Calculated properties

amorphous Al2SiO5, Ge on Al's site, mean over sites by HSE (remark: this method missed its lab check; a learned potential made the glass; HSE06 spreads holes too much in silica; only 3 of 6 sites gave a value) → vertical defect level above E_v, charge state +1 to 0 5.59 eV, unrelaxed charge transition level, energy below E_CBM, +1 → 0 in the +1 geometry 0.08 eV
TeO2 glass, Cl-on-O substitution (Cl_O), averaged over sites by HSE (remark: this method missed its lab check; a learned potential made the glass; only 2 of 6 sites gave a value) → vertical defect level above E_v, charge state -1 to 0 0.72 eV, unrelaxed charge transition level, energy below E_CBM, -1 → 0 in the -1 geometry 3.23 eV
ZrO2 glass, Zn-on-Zr substitution (Zn_Zr), averaged over sites by HSE (remark: this method missed its lab check; a learned potential made the glass) → vertical defect level above E_v, charge state -1 to -2 3.21 eV, unrelaxed charge transition level, energy below E_CBM, -1 → -2 in the -1 geometry 2.05 eV, vertical defect level above E_v, charge state -2 to -1 0.29 eV, unrelaxed charge transition level, energy below E_CBM, -2 → -1 in the -2 geometry 4.97 eV
SiN1.333 glass, Cl interstitial (Cl_i), averaged over sites by HSE (remark: this method missed its lab check in oxides; a learned potential made the glass) → vertical defect level above E_v, charge state 0 to -1 2.45 eV, unrelaxed charge transition level, energy below E_CBM, 0 → -1 in the 0 geometry 1.76 eV
HfSiO4 glass, Ge-on-Hf substitution (Ge_Hf), averaged over sites by HSE (remark: this method missed its lab check; a learned potential made the glass; only 2 of 6 sites gave a value) → vertical defect level above E_v, charge state +1 to 0 2.11 eV, unrelaxed charge transition level, energy below E_CBM, +1 → 0 in the +1 geometry 3.87 eV
InGaZnO4 glass, Pt interstitial (Pt_i), averaged over sites by HSE (remark: this method missed its lab check; a learned potential made the glass; only 2 of 6 sites gave a value) → vertical defect level above E_v, charge state +1 to 0 2.88 eV, unrelaxed charge transition level, energy below E_CBM, +1 → 0 in the +1 geometry -0.14 eV, vertical defect level above E_v, charge state -1 to 0 1.91 eV, unrelaxed charge transition level, energy below E_CBM, -1 → 0 in the -1 geometry 0.69 eV
amorphous Si2N2O, Se on N's site, mean over sites by HSE (remark: this method missed its lab check in oxides; a learned potential made the glass; only 2 of 6 sites gave a value) → vertical defect level above E_v, charge state +1 to 0 3.83 eV, unrelaxed charge transition level, energy below E_CBM, +1 → 0 in the +1 geometry 0.65 eV
Hf2Si2N2O5 glass, B-on-Si substitution (B_Si), averaged over sites by HSE (remark: this method missed its lab check in oxides; a learned potential made the glass) → vertical defect level above E_v, charge state 0 to -1 2.27 eV, unrelaxed charge transition level, energy below E_CBM, 0 → -1 in the 0 geometry 2.13 eV
amorphous Na2Si2O5, Cr on Si's site, mean over sites by HSE (remark: this method missed its lab check; a learned potential made the glass; HSE06 spreads holes too much in silica; only 3 of 6 sites gave a value; often inside a band) → vertical defect level above E_v, charge state -1 to -2 6.41 eV, unrelaxed charge transition level, energy below E_CBM, -1 → -2 in the -1 geometry -1.16 eV
Zr2Al2O7 glass, Ag-on-Al substitution (Ag_Al), averaged over sites by HSE (remark: this method missed its lab check; a learned potential made the glass) → vertical defect level above E_v, charge state +1 to 0 2.64 eV, unrelaxed charge transition level, energy below E_CBM, +1 → 0 in the +1 geometry 2.68 eV, vertical defect level above E_v, charge state 0 to -1 3.35 eV, unrelaxed charge transition level, energy below E_CBM, 0 → -1 in the 0 geometry 1.87 eV, vertical defect level above E_v, charge state -1 to 0 0.61 eV, unrelaxed charge transition level, energy below E_CBM, -1 → 0 in the -1 geometry 4.61 eV
AlN glass, Ni-on-Al substitution (Ni_Al), averaged over sites by HSE (remark: this method missed its lab check in oxides; a learned potential made the glass; only 2 of 6 sites gave a value) → vertical defect level above E_v, charge state +1 to 0 0.94 eV, unrelaxed charge transition level, energy below E_CBM, +1 → 0 in the +1 geometry 2.72 eV
Ga2O3 glass, Mg interstitial (Mg_i), averaged over sites by HSE (remark: this method missed its lab check; a learned potential made the glass; only 2 of 6 sites gave a value) → vertical defect level above E_v, charge state 0 to +1 1.57 eV, unrelaxed charge transition level, energy below E_CBM, 0 → +1 in the 0 geometry 2.25 eV
HfO2 glass, Se-on-O substitution (Se_O), averaged over sites by HSE (remark: this method missed its lab check; a learned potential made the glass) → vertical defect level above E_v, charge state +2 to +1 5.09 eV, unrelaxed charge transition level, energy below E_CBM, +2 → +1 in the +2 geometry 0.52 eV, vertical defect level above E_v, charge state +1 to +2 0.69 eV, unrelaxed charge transition level, energy below E_CBM, +1 → +2 in the +1 geometry 4.92 eV, vertical defect level above E_v, charge state +1 to 0 3.39 eV, unrelaxed charge transition level, energy below E_CBM, +1 → 0 in the +1 geometry 2.22 eV
Ta2O5 glass, Yb-on-Ta substitution (Yb_Ta), averaged over sites by HSE (remark: this method missed its lab check; a learned potential made the glass; often inside a band) → vertical defect level above E_v, charge state 0 to -1 5.49 eV, unrelaxed charge transition level, energy below E_CBM, 0 → -1 in the 0 geometry -0.61 eV
amorphous La2Si2O7, B on Si's site, mean over sites by HSE (remark: this method missed its lab check; a learned potential made the glass) → vertical defect level above E_v, charge state 0 to -1 3.04 eV, unrelaxed charge transition level, energy below E_CBM, 0 → -1 in the 0 geometry 2.80 eV
Al2O3 glass, Pt-on-Al substitution (Pt_Al), averaged over sites by HSE (remark: this method missed its lab check; a learned potential made the glass) → vertical defect level above E_v, charge state -1 to 0 0.96 eV, unrelaxed charge transition level, energy below E_CBM, -1 → 0 in the -1 geometry 4.50 eV, vertical defect level above E_v, charge state -2 to -1 2.27 eV, unrelaxed charge transition level, energy below E_CBM, -2 → -1 in the -2 geometry 3.20 eV, vertical defect level above E_v, charge state -3 to -2 2.54 eV, unrelaxed charge transition level, energy below E_CBM, -3 → -2 in the -3 geometry 2.92 eV